DFT results

compound & symmetry & system & theory & result & lab value \\
\hline
PbS$_2$O$_6$ & R-3, #148 & - & r²SCAN+rVV10 & formation energy from the elements -1.4 eV/atom & - \\
TlCr4VS8 & Cm & - & r²SCAN & ρ 4.59 g/cm3; signed distance to the hull of all other phases (positive above) 3 meV per atom; cohesive energy (E$_{coh}$) 4.21 eV/atom & - \\
Fe2CrO3F3 & R-3 & - & r²SCAN+U & theoretical smallest direct band-gap energy E$_g$,dir 2.19 eV & - \\
ThMn$_2$SiC & Cmcm, #63 & - & r²SCAN & ρ 8.08 g/cm3; signed distance to the hull of all other phases (positive above) -65 meV per atom; cohesive energy (E$_{coh}$) 5.45 eV/atom; total DOS at the Fermi energy 0.12 per eV per atom & - \\
RaFeF$_5$ & P2$_1$, #4 & - & r²SCAN+U & ρ 5.99 g/cm3 & - \\
Ti$_2$Co$_2$Sn & P4/mbm, #127 & - & r²SCAN & formation energy from the elements -0.3 eV/atom & - \\
orthorhombic LiInS$_2$ & - & - & r²SCAN+rVV10 & formation energy from the elements -1.1 eV/atom & - \\
LaBiFeAuO$_6$ & Pc, #7 & - & r²SCAN+U & net spin moment 0.0 Bohr magnetons per atom & - \\
SrAgGe & P-6m2 & - & r²SCAN & formation energy from the elements -0.5 eV/atom & - \\
Th7Ag3 & P63mc & no spin & r²SCAN & formation energy from the elements 0.0 eV/atom & - \\
KLiGeF$_6$ & R3, #146 & - & HSEsol & theoretical band gap 8.9 eV & - \\
K2NiO3 & Cmcm & - & r²SCAN+rVV10 & net spin moment 0.0 Bohr magnetons per atom & - \\
Co9Se8 & P1 & - & r²SCAN & mean atomic volume 19 Å³ per atom & - \\
Ba$_5$Ga$_4$Se$_{10}$ & Fmm2, #42 & - & r²SCAN+rVV10 & mean atomic volume 28 Å³ per atom & - \\
cubic ZrO$_2$ & Fm-3m, #225 & - & r²SCAN & electronic contribution to the dielectric constant from r2SCAN 5.32 & electronic permittivity = 4.8 (cubic) \\
WOsB$_3$ & P6$_3$mc, #186 & - & r²SCAN & ρ 13.68 g/cm3; cohesive energy (E$_{coh}$) 7.20 eV/atom; total DOS at the Fermi energy 0.24 per eV per atom & - \\